DFT results

* Ba2SrH6 (P-62m): r²SCAN net magnetization 0.00 μB/atom
* Fe4 Ge4 U3 (Immm): r²SCAN net magnetization 0.21 μB/atom
* Ir1 La1 (Cmcm): GGA-PBE net magnetization 0.00 μB/atom
* O20 Pb2 Sn1 Ti7 (P2/c): r²SCAN+rVV10 net magnetization 0.00 μB/atom
* FeVO4-II: r²SCAN+U net magnetization 0.00 μB/atom
* Si2 Y1 Zr1 (P21/m): GGA-PBE net magnetization 0.00 μB/atom
* Ca2 Cd2 O5 Zn1 (R-3m): r²SCAN net magnetization 0.00 μB/atom
* Mo3Al8 (C2/m): r²SCAN net magnetization 0.00 μB/atom
* Ni2InGa2 (P-3m1): r²SCAN net magnetization 0.00 μB/atom
* F6 Mg1 Re1 (R-3): r²SCAN (remark: the magnetic order is undecided) net magnetization 0.38 μB/atom
* Ba3 O5 S1 Sc2 (P4/mmm): GGA-PBEsol net magnetization 0.00 μB/atom
* Al1 Ru2 Y2 (P4/mbm): r²SCAN net magnetization 0.00 μB/atom
* ZrS (P4/nmm): r²SCAN net magnetization 0.00 μB/atom
* As2 Cu1 Dy1 (P4/nmm): r²SCAN (remark: 4f moments left out) net magnetization 0.00 μB/atom
* Be2 Ge1 Se4 (I-4): r²SCAN+rVV10 net magnetization 0.00 μB/atom
* Br1 Rh1 Te1 (R-3m): vdW-DF-cx net magnetization 0.00 μB/atom
* Co1 O6 Ra3 Sc1 (Cmcm): r²SCAN net magnetization 0.00 μB/atom
* O4 Pd3 Sr1 (Pm-3n): r²SCAN+rVV10 net magnetization 0.00 μB/atom
* Mg1 Ni2 Pr2 (P4/mbm): r²SCAN (remark: 4f moments left out) net magnetization 0.00 μB/atom
* Cs1 Ga1 Pt5 Sb2 (P4/mmm): r²SCAN+rVV10 net magnetization 0.00 μB/atom
* ZnCrO4 (Cmcm): r²SCAN+rVV10 net magnetization 0.00 μB/atom
* Au1 Ba2 Ge1 (Pmma): GGA-PBE net magnetization 0.00 μB/atom
* O3-NaCoO2: r²SCAN+rVV10 net magnetization 0.00 μB/atom
* Ca3Pd13 (Im-3m): r²SCAN net magnetization 0.00 μB/atom
* LiAcTe2 (Fm-3m): r²SCAN+rVV10 net magnetization 0.00 μB/atom
* Ce1 Li2 N2 (P-3m1): r²SCAN+rVV10 net magnetization 0.00 μB/atom
* Al3 B1 O6 (P21): DFT-LDA net magnetization 0.00 μB/atom
* gamma''-NbNi3: r²SCAN+rVV10 net magnetization 0.00 μB/atom
* As1 Eu1 F1 Zn1 (P4/nmm): r²SCAN net magnetization 0.00 μB/atom
* C6 Ca2 Ga1 Ir1 (P-6m2): r²SCAN net magnetization 0.00 μB/atom
* As2 P12 Sn1 Zn1 (Pnma): r²SCAN net magnetization 0.00 μB/atom
* HgTe (F-43m): GGA-PBE net magnetization 0.00 μB/atom